formula  symmetry  theory  real part ε1 of the complex permittivity for 633 nm light  ε2 at 633 nm
Ti4BC2  Cmcm  r2SCAN meta-GGA  5.6  20